DFT results

crystal, space group, theory, remark, top zone-centre optical mode [cm^-1]
tetragonal In3PAs2, No. 119, GFN1-xTB (tight binding), without LO-TO splitting, 330